LiSbO$_{2}$ (P4/nmm, no. 129) / LDA / average volume per atom: 12.5 Å^3/atom
HfPdCu (I4mm, no. 107), -1% equibiaxial strain in (110) / HSE06 / average volume per atom: 15.9 Å^3/atom